HfGeSe (P4/nmm) / r2SCAN (remark: without LO-TO splitting) / highest optical phonon frequency at Γ 220 cm-1